Calculated properties

Compound; Symmetry; Case; Functional; Remark; net magnetic moment μ [Bohr magnetons per atom]
Ti2Cu3Si; P6_3/mmc; (10-10) surface, slab thickness = 4.2 Å; HSE06; -; 0.7
BaAgCrTe3; P21/m; -; WC; -; 0.5
TiMnSe4; C2/m; 2D sheet, 1-layer slab; HSE06; -; 0.5
Mn3FePdNi5; Pmm2; -; PBEsol; -; 1.6
CrIrGa2; Fm-3m; (110) surface, 4.3 Å film; LDA; -; 1.0
CoAlGe; P4/nmm; (100) surface, slab thickness = 7.8 Å; LDA; -; 0.0
Cs2Rb2RhO4; Cm; -; TASK; -; 0.3
CrMnAl; I4mm; (100) surface, 5.7 Å film; r²SCAN; doubtful: the cell's symmetry or starting geometry may have kept it from a lower structure; 0.2
Mo5WFe2S8; P1; -; HSE06; -; 0.5
CrIr3; Pm-3m; (111) surface, slab thickness = 6.5 Å; BLYP; doubtful; 0.3
MnNiGe; Pnma; (001) surface, slab thickness = 7.0 Å; PBEsol; -; 1.1
RhAg2F8; C2/m; (100) surface, slab thickness = 9.6 Å; PBEsol; -; 0.1
CsCl-type TmCd; -; -; PBEsol+SOC; -; 0.6
Mn2FePtPd8; Cm; -; r2SCAN+rVV10; -; 1.2
HfZr2Ag; -; (110) thin film, thickness ≈ 9 Å, Ti substituted for the outermost Zr; HISS; -; 0.4
Co5Si; P4/mmm; -; LDA; -; 1.0
Ir2Co5; R-3m; (11-20) surface, slab thickness = 3.9 Å; optB88-vdW; -; 1.3
SrFeOsO6; P312; -; PBEsol; doubtful; 0.0
KCrO2 (potassium chromite); P6_3/mmc; (11-20) surface, slab thickness = 7.6 Å; PBEsol; not the ground state; 0.8
Co2AuCuSn4; P-3m1; (10-10) surface, slab thickness = 3.5 Å; HSE06; doubtful; 0.5
CoPt2O6; P-31m; (11-20) surface, 10.2 Å film; HISS; -; 0.4
FeCo2Se4; C2/m; (001) surface, slab thickness = 5.3 Å; PBEsol; -; 0.6
CoCu6Al; R-3m; (11-20) surface, 4.0 Å film; PBEsol; -; 0.2
CoNi3; Imm2; (100) surface, slab thickness = 4.9 Å; r²SCAN; -; 1.1